{"compound": "trigonal SnAs2O6F2", "space_group": "P-3m1, No. 164", "method": "HSE06+D3", "crystal density [g/cm^3]": 4.066, "mean distance to the closest neighbouring atom [Å]": 1.692, "unit-cell parameter a [Å]": 5.561, "mean Sn-site bond distance (CN = 6) [Å]": 2.014}
{"compound": "Mg2CoZn2Cd", "space_group": "C2/m", "method": "r²SCAN", "crystal density [g/cm^3]": 5.823, "mean distance to the closest neighbouring atom [Å]": 2.704, "unit-cell parameter a [Å]": 8.889, "cell parameter along the b axis [Å]": 5.110, "length of lattice vector c [Å]": 5.294, "lattice parameter β (conventional cell) [deg]": 123.7}
{"compound": "MoW", "space_group": "Amm2", "method": "r²SCAN", "crystal density [g/cm^3]": 14.72, "mean distance to the closest neighbouring atom [Å]": 2.734, "unit-cell parameter a [Å]": 4.465, "cell parameter along the b axis [Å]": 6.323, "length of lattice vector c [Å]": 8.942, "mean Mo-site bond distance (CN = 14) [Å]": 2.918}
{"compound": "hexagonal SiC", "space_group": "P63/mmc, No. 194", "measured": "SiC (α (6H), P63mc): density 3.2 g/cm³", "method": "r²SCAN", "crystal density [g/cm^3]": 4.006, "mean distance to the closest neighbouring atom [Å]": 2.025, "unit-cell parameter a [Å]": 2.857, "length of lattice vector c [Å]": 4.702, "closest interatomic contact involving silicon [Å]": 2.025}
{"compound": "orthorhombic ordered CdS0.25Te0.75", "space_group": "Pmn21, No. 31", "method": "HSE", "crystal density [g/cm^3]": 5.503, "mean distance to the closest neighbouring atom [Å]": 2.665, "unit-cell parameter a [Å]": 9.033, "cell parameter along the b axis [Å]": 7.817, "length of lattice vector c [Å]": 7.390, "mean bond length at the Te site for 4-fold coordination [Å]": 2.839}
{"compound": "hexagonal SrHgSi", "space_group": "P63/mmc, No. 194", "method": "r²SCAN", "crystal density [g/cm^3]": 6.678, "mean distance to the closest neighbouring atom [Å]": 2.873, "unit-cell parameter a [Å]": 4.489, "length of lattice vector c [Å]": 9.015, "mean Hg-site bond distance (CN = 3) [Å]": 2.592}
{"compound": "rhombohedral RbAuH2", "space_group": "R-3m, No. 166", "method": "HSE", "crystal density [g/cm^3]": 4.530, "mean distance to the closest neighbouring atom [Å]": 1.968, "unit-cell parameter a [Å]": 4.833, "length of lattice vector c [Å]": 15.47, "mean Rb-site bond distance (CN = 6) [Å]": 2.943}
{"compound": "VWTiRu", "space_group": "F-43m", "method": "r²SCAN", "crystal density [g/cm^3]": 10.97, "mean distance to the closest neighbouring atom [Å]": 2.662, "unit-cell parameter a [Å]": 6.148, "mean Ti-site bond distance (CN = 8) [Å]": 2.662}
{"compound": "NaCuAsO4", "space_group": "I-4", "method": "r²SCAN", "crystal density [g/cm^3]": 3.878, "mean distance to the closest neighbouring atom [Å]": 1.819, "unit-cell parameter a [Å]": 5.491, "length of lattice vector c [Å]": 6.405, "mean Na-site bond distance (CN = 4) [Å]": 2.311}
{"compound": "tetragonal Ag2Ru5", "space_group": "I4/mmm, No. 139", "method": "GGA-PBEsol", "crystal density [g/cm^3]": 11.97, "mean distance to the closest neighbouring atom [Å]": 2.637, "unit-cell parameter a [Å]": 2.694, "length of lattice vector c [Å]": 27.57, "average first-shell bond length around the Ru site [Å]": 2.749}
{"compound": "tetragonal TiCo3Al2", "space_group": "P4/mmm, No. 123", "method": "GGA-PBEsol", "crystal density [g/cm^3]": 6.554, "mean distance to the closest neighbouring atom [Å]": 2.471, "unit-cell parameter a [Å]": 2.897, "length of lattice vector c [Å]": 8.413, "mean Co-site bond distance (CN = 8) [Å]": 2.482}
{"compound": "monoclinic KAlTe2", "space_group": "C2/c, No. 15", "method": "r²SCAN", "crystal density [g/cm^3]": 3.581, "mean distance to the closest neighbouring atom [Å]": 2.856, "unit-cell parameter a [Å]": 9.096, "cell parameter along the b axis [Å]": 11.46, "length of lattice vector c [Å]": 6.747, "lattice parameter β (conventional cell) [deg]": 122.0}
{"compound": "orthorhombic Mg2Ga2PN", "space_group": "Imma, No. 74", "method": "r²SCAN", "crystal density [g/cm^3]": 3.923, "mean distance to the closest neighbouring atom [Å]": 2.135, "unit-cell parameter a [Å]": 4.826, "cell parameter along the b axis [Å]": 5.037, "length of lattice vector c [Å]": 16.23, "mean nearest-neighbor distance dNN(N) [Å]": 1.846}
{"compound": "orthorhombic TaRh2", "space_group": "Cmcm, No. 63", "method": "r²SCAN", "crystal density [g/cm^3]": 14.21, "mean distance to the closest neighbouring atom [Å]": 2.641, "unit-cell parameter a [Å]": 8.414, "cell parameter along the b axis [Å]": 4.826, "length of lattice vector c [Å]": 4.454, "mean Rh-site bond distance (CN = 12) [Å]": 2.767}
{"compound": "tetragonal AlTe", "space_group": "I4/mcm, No. 140", "method": "r²SCAN", "crystal density [g/cm^3]": 4.461, "mean distance to the closest neighbouring atom [Å]": 2.800, "unit-cell parameter a [Å]": 8.352, "length of lattice vector c [Å]": 6.599, "mean bond length at the Al site for 4-fold coordination [Å]": 3.017}
{"compound": "cubic ordered Rb0.25Li1.75O", "space_group": "P-43m, No. 215", "method": "HSE", "crystal density [g/cm^3]": 2.602, "mean distance to the closest neighbouring atom [Å]": 2.097, "unit-cell parameter a [Å]": 5.019, "mean bond length at the Li site for 4-fold coordination [Å]": 2.148, "mean bond length at the Rb site for 4-fold coordination [Å]": 2.421}
{"compound": "cubic ScIrFeGa", "space_group": "F-43m, No. 216", "method": "r²SCAN", "crystal density [g/cm^3]": 10.11, "mean distance to the closest neighbouring atom [Å]": 2.684, "unit-cell parameter a [Å]": 6.200, "mean Fe-site bond distance (CN = 8) [Å]": 2.684}
{"compound": "La2P", "space_group": "I41/amd", "method": "r²SCAN", "crystal density [g/cm^3]": 4.992, "mean distance to the closest neighbouring atom [Å]": 2.918, "unit-cell parameter a [Å]": 5.897, "length of lattice vector c [Å]": 11.82, "mean La-site bond distance (CN = 3) [Å]": 2.938}
{"compound": "tetragonal TiCoAl2", "space_group": "P4/mmm, No. 123", "method": "r²SCAN", "crystal density [g/cm^3]": 4.707, "mean distance to the closest neighbouring atom [Å]": 2.704, "unit-cell parameter a [Å]": 3.824, "length of lattice vector c [Å]": 3.878, "mean Co-site bond distance (CN = 12) [Å]": 2.717}
{"compound": "NbTaGe", "space_group": "Fmmm", "method": "r²SCAN", "crystal density [g/cm^3]": 11.10, "mean distance to the closest neighbouring atom [Å]": 2.663, "mean bond length at the Nb site for 5-fold coordination [Å]": 2.720}
{"compound": "orthorhombic MnP", "space_group": "Cmcm, No. 63", "measured": "MnP (Pnma): density 5.706 g/cm³ (X-ray)", "method": "r²SCAN", "crystal density [g/cm^3]": 6.297, "mean distance to the closest neighbouring atom [Å]": 2.217, "unit-cell parameter a [Å]": 2.940, "cell parameter along the b axis [Å]": 7.831, "length of lattice vector c [Å]": 3.937, "mean P-site bond distance (CN = 2) [Å]": 2.217}
{"compound": "BeZnGe2As4", "space_group": "I-4", "method": "HSE", "crystal density [g/cm^3]": 5.083, "mean distance to the closest neighbouring atom [Å]": 2.337, "unit-cell parameter a [Å]": 5.538, "length of lattice vector c [Å]": 11.06, "mean bond length at the Zn site for 4-fold coordination [Å]": 2.441, "mean bond length at the Be site for 4-fold coordination [Å]": 2.275}
{"compound": "orthorhombic ordered CdSe0.25Te0.75", "space_group": "Cmmm, No. 65", "method": "r²SCAN", "crystal density [g/cm^3]": 7.044, "mean distance to the closest neighbouring atom [Å]": 2.962, "unit-cell parameter a [Å]": 8.497, "cell parameter along the b axis [Å]": 11.99, "length of lattice vector c [Å]": 4.217, "mean Cd-site bond distance (CN = 6) [Å]": 2.995}
{"compound": "orthorhombic KAgSe", "space_group": "Cmcm, No. 63", "measured": "KAgSe (PbFCl type, P4/nmm): density 4.84 g/cm³ (X-ray density, X-ray diffraction)", "method": "r²SCAN", "crystal density [g/cm^3]": 4.266, "mean distance to the closest neighbouring atom [Å]": 2.780, "unit-cell parameter a [Å]": 6.561, "cell parameter along the b axis [Å]": 8.341, "length of lattice vector c [Å]": 6.428, "mean Ag-site bond distance (CN = 2) [Å]": 2.486}